DFT results

[r2SCAN+rVV10//rev-vdW-DF2] CoSi (No. 198), (3 1 0) facet, outer planes as cut: Si/Si/Co/Si at depths of 0.0/0.2/0.3/0.6 Å (remark: not checked against measurements): E_vac − E_F = 4.84 eV; vs expt.: CoSi (P213): work function = 4.87 eV (polycrystal)
[r2SCAN+rVV10] a single Cu adatom on Mo(110) with Ir in a quarter of its top layer (remark: the added element's arrangement is assumed): nearest-neighbor Mo distance at the saddle point of the minimum-barrier hop = 2.46 Å, adatom height at the transition state of the easiest hop, relative to the clean surface's outermost atom = 1.96 Å, atoms-in-molecules (AIM) charge at the saddle point of the minimum-barrier hop = -0.19 e, absolute Hirshfeld spin moment of the adatom at the saddle point of the easiest hop = 0.00 μ_B
[r2SCAN] amorphous In-Zn oxide (In:Zn = 2:1), O atom (bonded to 4 In at 2.07 to 2.30 Å), defect-free, quenched sample 1 (remark: such values missed their lab check; a learned potential made the glass): ¹⁷O C_Q = -1.65 MHz, quadrupolar asymmetry = 0.50
[transition-state theory on optB88-vdW//r2SCAN+rVV10] amorphous Si3N4 with surface densities of 4.3 NH2 and 4.3 NH per nm², hydridodimethylaluminium adsorbed, 10 Pa gas pressure, 1.16 nm² cell (remark: not checked against measurements; one patch of a glass that a learned potential made; the slab has a lower form): log10 of the equilibrium site occupancy (fraction of sites) by the intact molecule at 250 °C, neglecting reactions = 0.0